First-principles data

Experimentally, AsGa (F-43m) has a surface energy of 0.73 J/m² (single crystal, (110) face, indentation bend fracture). PBEsol+D3 gives a (0001)-oriented rhombohedral AsGa surface [#166] (20.0-Å-thick slab) (remark: doubtful: it includes the strain energy of another functional's geometry) a surface energy of 1.4 J/m2.
SevenNet-0 (machine-learned potential) predicts that a (11-20)-oriented AsCV2 MAX phase surface (6.1-Å-thick slab) has a surface energy of 2.0 J/m2.
PW91 gives a (0001)-oriented hexagonal Pb3Sn surface [#194] (5.6-Å-thick slab) (remark: doubtful: it includes the strain energy of another functional's geometry) a surface energy of 0.2 J/m2.
SevenNet-0 (machine-learned potential) predicts that the (11-20) surface of GaAlP2 [P3m1] (3.9 Å film) has a surface energy of 0.6 J/m2.